Simulation summary

With rev-vdW-DF2, we obtain for AlH3(N(CH3)3) adsorbed on Al-terminated Al3Ti(110) precovered with 3.6 N(CH3)2 per nm² (slab area 1.4 × 10⁻¹⁴ cm² per cell) (remark: an adsorbed state may be short-lived; it may split as it lands) an Al–N bond length in the adsorbate of 2.06 Å, a C–N bond length in the adsorbate of 1.48 Å and an Al–H bond length in the adsorbate of 1.61 Å.